According to TASK, BeSrRbF5 (space group P3m1, #156) has a theoretical excess of the least direct gap over the band gap in TASK of 0.02 eV. According to TASK, LiMoO6P (space group P1, #1) has a theoretical excess of the least direct gap over the band gap in TASK of 0.01 eV. According to TASK, LiCd2BrCl4 (space group P3m1) has a theoretical excess of the least direct gap over the band gap in TASK of 0.06 eV. At the TASK level, Li2GeWO6 (space group R3, #146) shows a theoretical excess of the least direct gap over the band gap in TASK of 0.39 eV. At the TASK level, zinc phosphorus trisulfide (Zn2P2S6) (space group C2/m, #12) shows a theoretical excess of the least direct gap over the band gap in TASK of 0.10 eV. According to TASK, CdLiPS4 (space group I-4, #82) has a theoretical excess of the least direct gap over the band gap in TASK of 0.31 eV. According to TASK, SrCs2Br4 (space group I-42d, #122) has a theoretical excess of the least direct gap over the band gap in TASK of 0.00 eV.